DFT results

compound; space group; case; theory; average Fermi velocity [×10⁵ m/s]
C49 hafnium disilicide; -; r2SCAN structure, axes c < a < b; PBEsol; 6.69
V2B3; Cmcm; r2SCAN structure, axes c < a < b; r2SCAN; 4.38